At the MACE-MPA-0 (machine-learned potential) level, Co5Ru4Ni (space group P3m1, #156) shows an elastic constant C44 of 96.86 GPa, a Poisson's ratio (Hill average) of 0.274, a longitudinal speed of sound in a polycrystal of 6.042 km/s, a transverse speed of sound in a polycrystal of 3.372 km/s and an elastic Debye temperature of 484.4 K. According to DFT (PBEsol), Ni7Ga (space group I4/mmm, #139) (same cell size and shape as Fe7Ga) has an elastic constant C44 of 131.1 GPa and a largest spin moment on one atom of 0.537 μB. According to MACE-MPA-0 (machine-learned potential), Ag2CdSiO4 (space group I-4) has an elastic constant C44 of 5.14 GPa, a Poisson's ratio (Hill average) of 0.437, a longitudinal speed of sound in a polycrystal of 4.093 km/s, a transverse speed of sound in a polycrystal of 1.371 km/s and an elastic Debye temperature of 193.2 K. According to SevenNet-0 (machine-learned potential), Ru5NiCu4 (space group P3m1) has an elastic constant C44 of 33.23 GPa, a Poisson's ratio (Hill average) of 0.428, a longitudinal speed of sound in a polycrystal of 4.561 km/s, a transverse speed of sound in a polycrystal of 1.618 km/s and an elastic Debye temperature of 232.6 K. According to EAM (force field), Fe5Co2Pd (space group R3m, #160) has an elastic constant C44 of 58.84 GPa, a Poisson's ratio (Hill average) of 0.335, a longitudinal speed of sound in a polycrystal of 5.643 km/s, a transverse speed of sound in a polycrystal of 2.812 km/s and an elastic Debye temperature of 411.8 K. According to SevenNet-0 (machine-learned potential), Sn2GeC (space group I-42d) has an elastic constant C44 of 25.72 GPa, a Poisson's ratio (Hill average) of 0.370, a Vickers hardness (empirical estimate) of 3.279 GPa, a longitudinal speed of sound in a polycrystal of 4.164 km/s, a transverse speed of sound in a polycrystal of 1.889 km/s and an elastic Debye temperature of 226.4 K. At the PET-OMat-S (machine-learned potential) level, Pb2Ge3 (space group R3m, #160) shows an elastic constant C44 of 14.49 GPa, a Poisson's ratio (Hill average) of 0.302, a longitudinal speed of sound in a polycrystal of 3.081 km/s, a transverse speed of sound in a polycrystal of 1.640 km/s and an elastic Debye temperature of 172.8 K. According to PET-OMat-S (machine-learned potential), ScNbZr6 (space group P-6m2, #187) has an elastic constant C44 of 28.68 GPa, a Poisson's ratio (Hill average) of 0.335, a longitudinal speed of sound in a polycrystal of 4.686 km/s, a transverse speed of sound in a polycrystal of 2.335 km/s and an elastic Debye temperature of 275.6 K. According to PET-OMAD-S (machine-learned potential), Mg3Al2S6 (space group R3, #146) (same cell size and shape as Mg3Al2Se6) has an elastic constant C44 of 11.97 GPa, a Poisson's ratio (Hill average) of 0.228, a longitudinal speed of sound in a polycrystal of 4.984 km/s, a transverse speed of sound in a polycrystal of 2.958 km/s and an elastic Debye temperature of 329.0 K. According to SevenNet-l3i5 (machine-learned potential), NbWSi3C5 (space group P3m1, #156) has an elastic constant C44 of 27.72 GPa, a Poisson's ratio (Hill average) of 0.360, a longitudinal speed of sound in a polycrystal of 6.562 km/s, a transverse speed of sound in a polycrystal of 3.068 km/s and an elastic Debye temperature of 453.8 K. According to EAM (force field), TaCu5 (space group P-62m, #189) has an elastic constant C44 of 43.48 GPa, a Poisson's ratio (Hill average) of 0.331, a longitudinal speed of sound in a polycrystal of 4.259 km/s, a transverse speed of sound in a polycrystal of 2.141 km/s and an elastic Debye temperature of 309.2 K. According to PET-OMAD-S (machine-learned potential), Rh3Zn2Bi (space group P-3m1, #164) has an elastic constant C44 of 33.51 GPa, a Poisson's ratio (Hill average) of 0.408, a longitudinal speed of sound in a polycrystal of 4.137 km/s, a transverse speed of sound in a polycrystal of 1.633 km/s and an elastic Debye temperature of 223.7 K. At the PET-OMat-S (machine-learned potential) level, Y2Pt4PbGa (space group P-3m1, #164) shows an elastic constant C44 of 42.95 GPa, a Poisson's ratio (Hill average) of 0.369, a longitudinal speed of sound in a polycrystal of 3.513 km/s, a transverse speed of sound in a polycrystal of 1.603 km/s and an elastic Debye temperature of 196.8 K. At the MACE-MPA-0 (machine-learned potential) level, CoPt4 (space group I4/mmm, #139) shows an elastic constant C44 of 86.17 GPa, a Poisson's ratio (Hill average) of 0.362, a longitudinal speed of sound in a polycrystal of 4.396 km/s, a transverse speed of sound in a polycrystal of 2.045 km/s and an elastic Debye temperature of 278.8 K. According to PET-OMat-S (machine-learned potential), V3Co2Ga3 (space group P-62m, #189) has an elastic constant C44 of 89.05 GPa, a Poisson's ratio (Hill average) of 0.299, a longitudinal speed of sound in a polycrystal of 5.931 km/s, a transverse speed of sound in a polycrystal of 3.174 km/s and an elastic Debye temperature of 445.5 K. According to DFT (r2SCAN), Pd2TeSe6 (space group P-31m, #162) has an elastic constant C44 of 21.86 GPa, a Poisson's ratio (Hill average) of 0.319, a longitudinal speed of sound in a polycrystal of 3.394 km/s, a transverse speed of sound in a polycrystal of 1.751 km/s and an elastic Debye temperature of 208.3 K.